Simulation summary

Compound & Space group & Case & Theory & Result \\
\hline
MgSn3 & I4/mmm & In_Sn (site 2 of 2), 1 in 24 & BEEF-vdW & D(E) averaged from about 0.4 eV below to about 0.4 eV above EF 0.488 states/eV per atom \\
HfAg3S4 & P-43m & Sc substituting for Hf, 1 in 4 & AM05 & D(E) averaged from about 0.4 eV below to about 0.4 eV above EF 0.747 states/eV per atom \\
CaIrO3 & Cmcm & S substituting for O (4-fold site), 1 in 18 & HSE & D(E) averaged from about 0.4 eV below to about 0.4 eV above EF 0.225 states/eV per atom \\
InPdU & P-62m & Ni_Pd (next to 6 In and 3 U), 11.1% Ni & HSE & D(E) averaged from about 0.4 eV below to about 0.4 eV above EF 0.463 states/eV per atom; DOS spin polarization near EF 12.78 %; cell spin magnetic moment 20.66 Bohr magnetons; highest spin magnetic moment among all atomic sites 2.057 Bohr magnetons \\
S5Sn6Te4 & P1 & - & OFR2 & D(E) averaged from about 0.4 eV below to about 0.4 eV above EF 0.407 states/eV per atom \\
AgCu4Zn8 & C2/m & In_Zn (12-fold site), 1 in 16 & r2SCAN+SOC & D(E) averaged from about 0.4 eV below to about 0.4 eV above EF 0.174 states/eV per atom \\
Sr2Zn3InAl4 & P-4m2 & neutral Sr-on-Al antisite (site 1 of 3), 30-atom cell & HISS & D(E) averaged from about 0.4 eV below to about 0.4 eV above EF 0.291 states/eV per atom \\
Ag3In9Ni2Pd & P3m1 & neutral V_In (next to 3 Ag, 6 In, 1 Ni and 1 Pd), 45-atom cell & BEEF-vdW & D(E) averaged from about 0.4 eV below to about 0.4 eV above EF 0.347 states/eV per atom \\
Ti3Ag3S8 & R-3m & neutral Ti-on-Ag antisite (4-fold site), 28-atom cell & r2SCAN+D3(BJ)-ATM & D(E) averaged from about 0.4 eV below to about 0.4 eV above EF 0.438 states/eV per atom \\
ordered Si3.5Ge1.5C2 & P1 & neutral V_Si (site 2 of 7), 28-atom cell & r²SCAN & D(E) averaged from about 0.4 eV below to about 0.4 eV above EF 0.195 states/eV per atom \\
Ca9In3O2 & P-3m1 & Sn_In (site 2 of 2), 1 in 6 & r²SCAN & D(E) averaged from about 0.4 eV below to about 0.4 eV above EF 0.599 states/eV per atom \\
PtSiZr & P63mc & Cu_Pt, 1 in 12 & mBEEF & D(E) averaged from about 0.4 eV below to about 0.4 eV above EF 0.285 states/eV per atom \\
Al3Ni & Pmmm & Cu_Ni, 1 in 8 & BEEF-vdW & D(E) averaged from about 0.4 eV below to about 0.4 eV above EF 0.394 states/eV per atom \\
Bi2InPd7Te2 & I4/mmm & neutral In_Te, 24-atom cell & BEEF-vdW & D(E) averaged from about 0.4 eV below to about 0.4 eV above EF 0.401 states/eV per atom \\
Al7Ni & Fm-3m & Sn_Al (next to 12 Al), 1 in 28 & r²SCAN & D(E) averaged from about 0.4 eV below to about 0.4 eV above EF 0.399 states/eV per atom \\
AgCrPd14 & P4/mmm & neutral B_i, 32-atom cell & HSEsol & D(E) averaged from about 0.4 eV below to about 0.4 eV above EF 0.574 states/eV per atom; DOS spin polarization near EF 46.66 %; cell spin magnetic moment 1.533 Bohr magnetons; highest spin magnetic moment among all atomic sites 3.532 Bohr magnetons \\